First-principles data

Compound	Symmetry	Case	Theory	Remark	Result
In3PAs2	Cmc21	-	GFN1-xTB (tight binding)	-	Debye temperature from elastic constants 204.3 K
Ga4PAsSb2	Ama2	-	MACE-MPA-0 (machine-learned potential)	without LO-TO splitting	top zone-centre optical mode 342 1/cm
indium aluminum phosphide (In3AlP4)	P-4m2	-	GFN1-xTB (tight binding)	-	average volume per atom 25.1 Å³/atom
CoAuC2Se2	Pc	-0.5% biaxial strain parallel to (001)	PET-OMat-S (machine-learned potential)	-	average volume per atom 13.6 Å³/atom